Calculated properties

lone Ru adatom on a coherently strained 2 ML Ru overlayer on Cu(111) | transition-state theory on RPBE (remark: not checked against measurements; the adatom is partly embedded, or the surface buckles under it; probably depends on the cell's size; functionals disagree on its spin; the added element's arrangement is assumed; the prefactor is assumed, and may be tenfold off) | single-path hopping rate in the most favorable direction at 25 °C: 1.1e-10 s⁻¹ | single-path hopping rate in the most favorable direction at 100 °C: 5.3e-06 s⁻¹ | single-path hopping rate in the most favorable direction at 250 °C: 1.2 s⁻¹ | single-path hopping rate in the most favorable direction at 400 °C: 1200 s⁻¹
lone Rh adatom on a coherently strained 2 ML Rh overlayer on Ru(0001) | transition-state theory on PBEsol (remark: not checked against measurements; functionals disagree on its spin; the added element's arrangement is assumed) | single-path hopping rate in the most favorable direction at 25 °C: 2.3e+07 s⁻¹ | single-path hopping rate in the most favorable direction at 100 °C: 2.5e+08 s⁻¹ | single-path hopping rate in the most favorable direction at 250 °C: 3.6e+09 s⁻¹ | single-path hopping rate in the most favorable direction at 400 °C: 1.6e+10 s⁻¹
adsorbed Cu monomer on W(110) stretched biaxially by 3% | transition-state theory on PBEsol with r2SCAN+rVV10's prefactor (remark: not checked against measurements) | single-path hopping rate in the most favorable direction at 25 °C: 720000 s⁻¹ | single-path hopping rate in the most favorable direction at 100 °C: 1.2e+07 s⁻¹ | single-path hopping rate in the most favorable direction at 250 °C: 2.8e+08 s⁻¹ | single-path hopping rate in the most favorable direction at 400 °C: 1.7e+09 s⁻¹
isolated Zn adatom on Ta(110) | transition-state theory on RPBE with r2SCAN+rVV10's prefactor (remark: the same calculation in r2SCAN+rVV10 missed its lab check on barriers) | single-path hopping rate in the most favorable direction at 25 °C: 3.9e+09 s⁻¹ | single-path hopping rate in the most favorable direction at 100 °C: 1.2e+10 s⁻¹ | single-path hopping rate in the most favorable direction at 250 °C: 4e+10 s⁻¹
a single Ir adatom on Al(111) | transition-state theory on RPBE (remark: the same calculation in r2SCAN+rVV10 missed its lab check on barriers; the adatom is metastable, as it's lower once it enters or rearranges the surface; the prefactor is assumed, and may be tenfold off) | single-path hopping rate in the most favorable direction at 25 °C: 4.5e+09 s⁻¹ | single-path hopping rate in the most favorable direction at 100 °C: 2.4e+10 s⁻¹ | single-path hopping rate in the most favorable direction at 250 °C: 1.8e+11 s⁻¹ | single-path hopping rate in the most favorable direction at 400 °C: 5.7e+11 s⁻¹
single Cu adatom on a clean TiN(111) slab terminated by Ti | transition-state theory on r2SCAN+rVV10 with rev-vdW-DF2's prefactor (remark: this method missed its lab check on barriers; the program warned about an electronic state; the slab's magnetism may be an artefact) | single-path hopping rate in the most favorable direction at 25 °C: 2.4e+10 s⁻¹ | single-path hopping rate in the most favorable direction at 100 °C: 5.6e+10 s⁻¹
a single Cu adatom on Mo(110) with Bi in a quarter of its top layer | transition-state theory on RPBE with r2SCAN+rVV10's prefactor (remark: not checked against measurements; the added element's arrangement is assumed) | single-path hopping rate in the most favorable direction at 25 °C: 410 s⁻¹ | single-path hopping rate in the most favorable direction at 100 °C: 49000 s⁻¹ | single-path hopping rate in the most favorable direction at 250 °C: 1.1e+07 s⁻¹ | single-path hopping rate in the most favorable direction at 400 °C: 2.3e+08 s⁻¹
single Cu atom adsorbed on the Rh(111) surface at 1/4 ML N coverage | transition-state theory on PBEsol (remark: not checked against measurements; the added element's arrangement is assumed) | single-path hopping rate in the most favorable direction at 25 °C: 8e+07 s⁻¹ | single-path hopping rate in the most favorable direction at 100 °C: 6.5e+08 s⁻¹ | single-path hopping rate in the most favorable direction at 250 °C: 7.1e+09 s⁻¹ | single-path hopping rate in the most favorable direction at 400 °C: 2.7e+10 s⁻¹
one Cu adatom on the Au(111) surface biaxially compressed by 3% | transition-state theory on PBEsol with r2SCAN+rVV10's prefactor (remark: not checked against measurements; only a scale, as the barrier is under 3 kT) | single-path hopping rate in the most favorable direction at 100 °C: 1.4e+11 s⁻¹ | single-path hopping rate in the most favorable direction at 250 °C: 3.1e+11 s⁻¹ | single-path hopping rate in the most favorable direction at 400 °C: 5e+11 s⁻¹
isolated Al adatom on Ir(111) | transition-state theory on RPBE with r2SCAN+rVV10's prefactor (remark: the same calculation in r2SCAN+rVV10 missed its lab check on barriers) | single-path hopping rate in the most favorable direction at 25 °C: 7.4e+08 s⁻¹ | single-path hopping rate in the most favorable direction at 100 °C: 4.3e+09 s⁻¹ | single-path hopping rate in the most favorable direction at 250 °C: 3.2e+10 s⁻¹ | single-path hopping rate in the most favorable direction at 400 °C: 9.8e+10 s⁻¹
isolated Mo adatom on Co(0001) whose top layer contains Ag at a fraction of 1/4 | transition-state theory on r2SCAN+rVV10 with RPBE's prefactor (remark: not checked against measurements; functionals disagree on its spin; the added element's arrangement is assumed) | single-path hopping rate in the most favorable direction at 25 °C: 2.9 s⁻¹ | single-path hopping rate in the most favorable direction at 100 °C: 870 s⁻¹ | single-path hopping rate in the most favorable direction at 250 °C: 590000 s⁻¹ | single-path hopping rate in the most favorable direction at 400 °C: 2.2e+07 s⁻¹